Calculated properties

Within ωB97X-D3(BJ), the product complex of the gas-phase protolysis AlH2F + H2 → AlH3 + HF (singlet) is found to have an Al-F bond length (bond that breaks during the reaction) of 2.13 Å, a MBO(Al–F) for the bond broken during the reaction of 0.28, a scissile H–H bond distance of 2.28 Å, a Mayer bond index of the scissile H–H bond of 0.00, a separation of the aluminum and hydrogen atoms between which the reaction forms a bond of 1.61 Å and a MBO(Al–H) for the bond formed during the reaction of 0.93. Within ωB97X-D3(BJ), the product complex of the gas-phase ligand exchange IrH3F3 + AlH3 → IrH4F2 + AlH2F (quartet) is found to have a separation of the aluminum and fluorine atoms between which the reaction forms a bond of 1.66 Å and a MBO(Al–F) for the bond formed during the reaction of 1.09. the gas-phase ligand exchange AlHF2 + SiH4 → AlH2F + SiH3F was studied in ωB97X-D3(BJ), where its length of the first reactant's aluminum–fluorine bond undergoing reaction equals 1.65 Å, its Mayer bond order of the reacting Al-F bond in the first reactant equals 1.11, its Hirshfeld charge of Al in the first reactant equals 0.72 e, its reacting Si-H bond distance in reactant 2 equals 1.48 Å, its Si-H Mayer BO (reacting bond, reactant 2) equals 0.96 and its Hirshfeld charge of the silicon atom in the second reactant equals 0.29 e. the post-reaction complex for the gas-phase ligand metathesis Ga(CH<sub>3</sub>)<sub>2</sub>F + Al(CH<sub>3</sub>)<sub>3</sub> → Ga(CH<sub>3</sub>)<sub>3</sub> + Al(CH<sub>3</sub>)<sub>2</sub>F (singlet spin state) was studied in ωB97X-D3(BJ), where its separation of the aluminum and fluorine atoms between which the reaction forms a bond equals 1.78 Å and its MBO(Al–F) for the bond formed during the reaction equals 0.67.